First-principles data

crystal	space group	system	theory	remark	isotropic ⁶⁹Ga hyperfine coupling a [MHz]	axial ⁶⁹Ga hyperfine coupling b (A∥ = a + 2b) [MHz]
wurtzite GaN	P63mc	Li on Ga's site next to Mn on Ga's site, charge +1, spin 1/2, about Cs symmetry, nucleus: Ga with 4 N at 1.92 to 2.00 Å, 3.17 Å from the atom with the most spin, mean of 2 alike	DD-PBE0 on HSE06 geometries	the ground state is unsure; may not be the lowest state of this charge; may be spin-contaminated; the isotropic part lacks core polarization	61.0	4.83
beta-Ga2O3	C2/m	Sb on Ga's site, charge +1, spin 1/2, on the Ga site with 6 O at a mean 2.00 Å, about Cs symmetry, nucleus: Ga with 4 O at 1.82 to 1.86 Å, 3.37 Å from the atom with the most spin, mean of 2 alike	r2SCAN on HSE06 geometries	this charge is never the stable one; the isotropic part lacks core polarization; in a test radical the isotropic part was over 25% off the all-electron value	53.2	1.83